Task: estimate the r2SCAN meta-GGA result for La3Mn2Si2N3 in I4/mmm.
Answer: C11 167 GPa, C12 84.9 GPa, C13 66.2 GPa, C33 282 GPa, C44 78.9 GPa and C66 77.3 GPa

Task: estimate the r2SCAN meta-GGA result for ZrTiO4 in I41/a (remark: elastically unstable).
Answer: C11 393 GPa, C12 174 GPa, C13 115 GPa, C33 305 GPa, C44 32.1 GPa and C66 -52.5 GPa

Q: What does r2SCAN meta-GGA give for In2O5As in P-1?
A: The C24 is 11.3 GPa, the C25 is -1.0 GPa, the C26 is 1.7 GPa, the C34 is 15.6 GPa, the C35 is -3.5 GPa and the C36 is 7.0 GPa.

Task: estimate the r2SCAN meta-GGA result for Ni6MgGe6 in P6/mmm.
Answer: C11 220 GPa, C12 101 GPa, C13 98.8 GPa, C33 339 GPa and C44 44.6 GPa

Q: What does r2SCAN meta-GGA give for Rh4YCaGe4 in P4/mmm?
A: The C11 is 214 GPa, the C12 is 98.2 GPa, the C13 is 84.0 GPa, the C33 is 196 GPa, the C44 is 63.6 GPa and the C66 is 95.5 GPa.

Task: estimate the r2SCAN meta-GGA result for UK4O5 in P-1.
Answer: C44 24.9 GPa, C55 22.9 GPa, C66 19.9 GPa, C14 1.4 GPa, C15 5.2 GPa and C16 2.4 GPa

Q: What does r2SCAN meta-GGA give for Ir2CoLa8 in C2/m?
A: The C44 is 11.5 GPa, the C55 is 17.6 GPa, the C66 is 18.2 GPa, the C15 is -1.4 GPa, the C25 is 4.1 GPa and the C35 is -2.0 GPa.

Task: estimate the r²SCAN+rVV10 result for C15H17ClN2O in P-1.
Answer: C44 12.2 GPa, C55 3.1 GPa, C66 1.2 GPa, C14 -1.5 GPa, C15 -1.5 GPa and C16 -0.5 GPa

Task: estimate the r²SCAN+rVV10 result for RbTeS3 in P-1.
Answer: C24 -3.7 GPa, C25 0.2 GPa, C26 2.7 GPa, C34 5.1 GPa, C35 -2.6 GPa and C36 -1.3 GPa

Task: estimate the r2SCAN meta-GGA result for Zr3P2 in Pnma.
Answer: C11 260 GPa, C12 109 GPa, C13 83.0 GPa, C22 208 GPa, C23 116 GPa and C33 237 GPa

Task: estimate the r²SCAN+rVV10 result for C12H8Hg2I4N6 in P-1.
Answer: C45 -1.0 GPa, C46 2.6 GPa and C56 -0.5 GPa

Task: estimate the r²SCAN+U result for Ge2VO6 in P21/c.
Answer: C44 61.2 GPa, C55 51.2 GPa, C66 56.3 GPa, C15 10.2 GPa, C25 -0.8 GPa and C35 1.3 GPa

Q: What does r2SCAN meta-GGA give for Al5Mg2Y in I4/mmm?
A: The C11 is 127 GPa, the C12 is 33.1 GPa, the C13 is 51.3 GPa, the C33 is 94.8 GPa, the C44 is 51.7 GPa and the C66 is 59.3 GPa.

Q: What does r2SCAN meta-GGA give for LaSO4Cl in P21/c?
A: The C44 is 25.0 GPa, the C55 is 24.3 GPa, the C66 is 28.4 GPa, the C15 is 1.0 GPa, the C25 is 7.6 GPa and the C35 is 1.7 GPa.

Task: estimate the r²SCAN+U result for Ti4Ba3O9 in C2.
Answer: C46 -15.1 GPa

Q: What does r2SCAN meta-GGA give for KH2PO2 in C2/c?
A: The C46 is -0.9 GPa.